Simulation summary

Calculations on Cl on C's site next to P on Si's site in 4H-SiC in P63mc (4H polytype, charge -1, spin 1/2, on the hexagonal site of C and the quasi-cubic site of Si, about C1 symmetry, nucleus: C with 4 Si at 1.84 to 1.89 Å, 1.84 Å from the atom with the most spin) with PBEsol on HSE06 geometries yield a net spin on the atom (in its Voronoi cell) of 0.033 electrons.
With DD-PBE0 on HSE06 geometries, we obtain for the Nb_Hf-V_O complex in m-hafnium(IV) oxide (charge -2, spin 1/2, on the O site with 4 Hf at a mean 2.20 Å, about C1 symmetry, nucleus: Hf with 7 O at 2.04 to 2.28 Å, 3.45 Å from the atom with the most spin) a net spin on the atom (in its Voronoi cell) of 0.002 electrons.
With r2SCAN on HSE06 geometries, we obtain for the Pt_Si-Sn_Si complex in Si (elemental silicon) (charge -1, spin 1/2, about C1 symmetry, nucleus: Si with 1 Pt at 2.31 Å and 3 Si at 2.33 to 2.37 Å, 2.31 Å from the atom with the most spin) (remark: sensitive to the k-mesh) a net spin on the atom (in its Voronoi cell) of 0.167 electrons.
Calculations on the B_Ga-Ga_As complex in GaAs (gallium monoarsenide) (charge -1, spin 1/2, about Cs symmetry, nucleus: Ga with 4 As at 2.46 to 2.47 Å, 6.21 Å from the atom with the most spin, mean of 2 alike) with r2SCAN on HSE06 geometries yield a net spin on the atom (in its Voronoi cell) of 0.024 electrons.
With PBEsol on HSE06 geometries, we obtain for the O_P-H_i complex in InP (indium monophosphide) (charge +1, spin 1/2, about C3v symmetry, nucleus: P with 4 In at 2.55 to 2.56 Å, 8.11 Å from the atom with the most spin, mean of 3 alike) (remark: this charge is never the stable one) a net spin on the atom (in its Voronoi cell) of 0.015 electrons.
Calculations on Al on Zr's site next to Cl on O's site in monoclinic ZrO2 in P21/c (charge -1, spin 1/2, on the O site with 3 Zr at a mean 2.09 Å, about C1 symmetry, nucleus: Zr with 7 O at 2.03 to 2.33 Å, 3.96 Å from the atom with the most spin) with PBEsol on HSE06 geometries yield a net spin on the atom (in its Voronoi cell) of 0.033 electrons.
Calculations on the Y_La-Y_La complex in A-type lanthanum sesquioxide (charge +1, spin 1/2, about Cs symmetry, nucleus: La with 7 O at 2.35 to 2.74 Å, 4.76 Å from the atom with the most spin) with r2SCAN on HSE06 geometries yield a net spin on the atom (in its Voronoi cell) of 0.003 electrons.
Calculations on La on Hf's site next to N on O's site in HfZrO4 in Pc (polar orthorhombic phase, Hf and Zr in alternate (001) planes, charge +1, spin 1/2, on the O site with 2 Hf and 2 Zr at a mean 2.19 Å, about C1 symmetry, nucleus: La with 7 O at 2.27 to 2.77 Å and 1 N at 2.64 Å, part of the defect, 2.64 Å from the atom with the most spin) with DD-PBE0 on HSE06 geometries (remark: this charge is never the stable one) yield a net spin on the atom (in its Voronoi cell) of 0.003 electrons.
With HSE06, we obtain for Mn on Hf's site in HfSiO4 in I41/amd (charge -1, spin 2, about C2v symmetry, nucleus: Si with 4 O at 1.61 to 1.63 Å, 2.85 Å from the atom with the most spin) a net spin on the atom (in its Voronoi cell) of 0.000 electrons, a net p spin on the atom (in its PAW sphere) of 0.001 electrons and a net d spin on the atom (in its PAW sphere) of -0.001 electrons.
With DD-PBE0 on HSE06 geometries, we obtain for W on Ge's site in diamond-cubic Ge in Fd-3m (at the measured lattice, charge -1, spin 1/2, about D2d symmetry, nucleus: Ge with 4 Ge at 2.45 Å, 8.01 Å from the atom with the most spin, mean of 4 alike) a net spin on the atom (in its Voronoi cell) of 0.002 electrons.
With HSE06, we obtain for the La_Al-Zr_Al complex in alpha-aluminum(III) oxide (charge 0, spin 1/2, about C3 symmetry, nucleus: La with 9 O at 2.15 to 2.95 Å, part of the defect, 3.04 Å from the atom with the most spin) a net spin on the atom (in its Voronoi cell) of 0.089 electrons, a net s spin on the atom (in its PAW sphere) of 0.001 electrons, a net p spin on the atom (in its PAW sphere) of 0.002 electrons, a net d spin on the atom (in its PAW sphere) of 0.044 electrons and a net f spin on the atom (in its PAW sphere) of 0.029 electrons.
Calculations on the S_C-C_i complex in diamond (carbon) (charge +1, spin 1/2, about C1 symmetry, nucleus: C with 4 C at 1.50 to 1.56 Å, 2.19 Å from the atom with the most spin) with r2SCAN on HSE06 geometries yield a net spin on the atom (in its Voronoi cell) of 0.034 electrons.